DFT results

## scandium niobate (space group C2/m, no. 12)
DFT (r2SCAN) results
remark: doubtful
reciprocal of the direction-averaged inverse hole effective mass: 5.706 m_0

## dipotassium oxide (space group P42/mnm, no. 136)
DFT-PBEsol results
remark: doubtful
reciprocal of the direction-averaged inverse hole effective mass: 3.786 m_0

## SrTaNO2 (space group Ima2, no. 46)
mTASK results
reciprocal of the direction-averaged inverse hole effective mass: 0.519 m_0

## SrYAgSe3 (space group Cmcm, no. 63)
DFT (r2SCAN) results
reciprocal of the direction-averaged inverse hole effective mass: 0.480 m_0

## Cd2HgAsI3 (space group Pm, no. 6)
PBEsol+D3(BJ) results
reciprocal of the direction-averaged inverse hole effective mass: 1.332 m_0

## Ba4Sr2Te3S3 (space group Cm, no. 8)
TM results
reciprocal of the direction-averaged inverse hole effective mass: 0.485 m_0

## Rb2GeF4Br2 (space group I4/mmm)
r2SCAN+rVV10 results
remark: doubtful
reciprocal of the direction-averaged inverse hole effective mass: 3.167 m_0

## LaInSe2 (space group Pmn21, no. 31)
DFT-PBEsol results
reciprocal of the direction-averaged inverse hole effective mass: 0.267 m_0
G_VRH: 31.53 GPa
modulus of elasticity (Hill average): 80.19 GPa
Poisson's ratio (Hill): 0.272
polycrystalline longitudinal elastic wave velocity v_l: 3.900 km/s

## SbAlSe3 (space group R3m, no. 160)
r2SCAN+rVV10 results
reciprocal of the direction-averaged inverse hole effective mass: 0.438 m_0

## Sn3As2P (space group C2/m, no. 12)
r2SCAN+SOC results
reciprocal of the direction-averaged inverse hole effective mass: 0.185 m_0

## RbZnSb (space group P63/mmc, no. 194)
DFT-PBEsol results
reciprocal of the direction-averaged inverse hole effective mass: 0.081 m_0
G_VRH: 18.91 GPa
modulus of elasticity (Hill average): 46.18 GPa
C11: 80.98 GPa
C12: 25.00 GPa

## NbFeP (space group F-43m)
DFT-PBEsol results
reciprocal of the direction-averaged inverse hole effective mass: 0.881 m_0
G_VRH: 113.5 GPa
modulus of elasticity (Hill average): 292.3 GPa
C11: 383.1 GPa
C12: 153.1 GPa